Simulation summary

According to HSE06, PdFr₂F₆ (space group Fm3̄m) has a calculated smallest direct gap of 4.764 eV, a shear modulus (Hill average) of 5.70 GPa, a Young's modulus (Hill average) of 15.21 GPa, an elastic constant C11 of 23.18 GPa, an elastic constant C12 of 11.20 GPa and an elastic constant C44 of 5.52 GPa.